Simulation summary

| Compound | Symmetry | System | Method | Remark | Result |
|---|---|---|---|---|---|
| MnCoPtAl(110) surface | F$\bar{4}$3m, no. 216 | 4.2 Å thick film | PBEsol+DMFT | - | largest persistent d-electron local moment in the paramagnet 3.970 μ_B; maximum equal-time d-shell moment 4.054 μ_B |
| LaScPtNiZn$_4$ | Amm2, no. 38 | - | PBEsol+DMFT | - | largest persistent d-electron local moment in the paramagnet 0.019 μ_B; maximum equal-time d-shell moment 0.909 μ_B; mass enhancement factor 1.033 |
| PdAgO2 | P2/m | (001) surface, 8.4 Å film | PBEsol+DMFT | - | largest persistent d-electron local moment in the paramagnet 0.503 μ_B; maximum equal-time d-shell moment 1.177 μ_B; mass enhancement factor 1.655 |
| MoMnGaC | P-3m1 | - | PBEsol+DMFT | - | largest persistent d-electron local moment in the paramagnet 1.864 μ_B; maximum equal-time d-shell moment 2.557 μ_B |
| KRhO$_2$ | R$\bar{3}$m, no. 166 | - | PBEsol+DMFT | - | largest persistent d-electron local moment in the paramagnet 0.000 μ_B; maximum equal-time d-shell moment 1.008 μ_B |
| TiSnSe$_2$Te$_2$ | P2/m, no. 10 | neutral Sn-on-Ti antisite (SnTi), 24-atom supercell | PBEsol+DMFT | - | largest persistent d-electron local moment in the paramagnet 0.084 μ_B; maximum equal-time d-shell moment 1.485 μ_B |
| FeIr$_2$Pt(100) surface | I$\bar{4}$m2, no. 119 | 7.6 Å thick film | PBEsol+DMFT | - | largest persistent d-electron local moment in the paramagnet 2.694 μ_B; maximum equal-time d-shell moment 2.882 μ_B |
| Mn$_3$Rh$_2$Se$_8$ | C2/m, no. 12 | - | PBEsol+DMFT | not the ground state | largest persistent d-electron local moment in the paramagnet 4.382 μ_B; maximum equal-time d-shell moment 4.438 μ_B |